Computed values

compound & system & theory & remark & ¹⁸⁹Os hyperfine anisotropy (A$_{∥}$ − A$_{iso}$)/2 [MHz] \\
\hline
periclase (MgO) & $\mathrm{Os_{Mg}}$ center, charge +1, spin 1/2, about D4h symmetry, nucleus: Os with 6 O at 2.07 to 2.14 Å, part of the defect and with the most spin & PBEsol on HSE06 geometries & transition-metal guests' couplings missed their lab check; the orbital term is left out, and may be large; the isotropic part lacks core polarization & -83.8 \\